{"compound": "NiCl3", "space_group": "R-3, rhombohedral", "method": "SOGGA", "magnetic moment [μB/atom]": 0.25}